DFT results

## (010)-oriented PbCuF4 surface [C2/m, #12], 8.6 Å film
DFT (PBEsol) results
surface energy: 0.4 J m⁻²

## (001)-oriented LaBiO4 surface [C2/c, #15], 10.3 Å film
r²SCAN+D3(BJ)-ATM results
surface energy: 1.2 J m⁻²